RuPt [Pm-3m] | HSE06 | volume 14.5 Å3/atom
WSnS₄ [#1] | vdW-DF-C09 | DOS within ~0.4 eV of E_F 0.380 states/eV per atom